Calculations on iron trigallide (space group P4_2/mnm) with r2SCAN yield a crystal density of 7.08 g/cm³, an energy relative to competing phases of -18 meV/atom and a cohesion energy of 3.40 eV atom⁻¹.
Calculations on ZrSnO4 (space group Cmmm) with r2SCAN yield a crystal density of 6.05 g/cm³, an energy relative to competing phases of 41 meV/atom and a cohesion energy of 6.12 eV atom⁻¹.
Calculations on LiMn3O6 (space group Cm) with r2SCAN yield a crystal density of 4.68 g/cm³, an energy relative to competing phases of 14 meV/atom and a cohesion energy of 4.93 eV atom⁻¹.
With r²SCAN+rVV10, we obtain for Sr2PdHg (space group Fm-3m) a crystal density of 7.26 g/cm³, an energy relative to competing phases of 78 meV/atom, a cohesion energy of 2.77 eV atom⁻¹ and a density of states at the Fermi level of 0.69 per eV per atom.
Calculations on Pr3Mg2Zn9 (space group Immm) with r²SCAN+rVV10 yield a crystal density of 6.45 g/cm³, an energy relative to competing phases of 7 meV/atom and a density of states at the Fermi level of 0.53 per eV per atom.
With r²SCAN+rVV10, we obtain for La2O (space group R-3m) a crystal density of 6.40 g/cm³, an energy relative to competing phases of 161 meV/atom, a cohesion energy of 5.70 eV atom⁻¹ and a density of states at the Fermi level of 0.72 per eV per atom.
With r2SCAN, we obtain for A15 Nb3In a crystal density of 8.75 g/cm³, a cohesion energy of 5.48 eV atom⁻¹ and a density of states at the Fermi level of 1.616 per eV per atom.
With r²SCAN+rVV10, we obtain for Au4InSb3 (space group P-6m2) a crystal density of 11.45 g/cm³, an energy relative to competing phases of 43 meV/atom, a cohesion energy of 3.34 eV atom⁻¹ and a density of states at the Fermi level of 0.35 per eV per atom.
Calculations on TiTa6Mo5 (space group P4/mmm) with r²SCAN+rVV10 yield a crystal density of 13.47 g/cm³, an energy relative to competing phases of 33 meV/atom, a cohesion energy of 7.22 eV atom⁻¹ and a density of states at the Fermi level of 0.99 per eV per atom.
With r2SCAN, we obtain for V2MoRu (space group F-43m) a crystal density of 8.89 g/cm³, an energy relative to competing phases of 142 meV/atom, a cohesion energy of 5.48 eV atom⁻¹ and a density of states at the Fermi level of 0.67 per eV per atom.
With r2SCAN, we obtain for Lu6Zn23 (space group Fm-3m) a crystal density of 8.93 g/cm³, an energy relative to competing phases of 9 meV/atom, a cohesion energy of 2.39 eV atom⁻¹ and a density of states at the Fermi level of 0.28 per eV per atom.
Calculations on Pr3PdPt2Al3 (space group P-62m) with r2SCAN yield a crystal density of 8.63 g/cm³, an energy relative to competing phases of 31 meV/atom and a density of states at the Fermi level of 0.62 per eV per atom.
With r²SCAN+rVV10, we obtain for Ta2Pt3S8 (space group Pbam) a crystal density of 7.76 g/cm³, an energy relative to competing phases of -17 meV/atom and a cohesion energy of 5.45 eV atom⁻¹.
Calculations on HfPdCuIn (space group F-43m) with r²SCAN+rVV10 yield a crystal density of 11.57 g/cm³, an energy relative to competing phases of -6 meV/atom, a cohesion energy of 4.97 eV atom⁻¹ and a density of states at the Fermi level of 0.35 per eV per atom.
Calculations on Zr2ZnN (space group P6_3/mmc) with r2SCAN yield a crystal density of 6.67 g/cm³, an energy relative to competing phases of 111 meV/atom, a cohesion energy of 5.47 eV atom⁻¹ and a density of states at the Fermi level of 0.40 per eV per atom.
Calculations on Ca2Fe7O11 (space group C2/m) with r²SCAN+U yield a crystal density of 5.03 g/cm³ and an energy relative to competing phases of 13 meV/atom.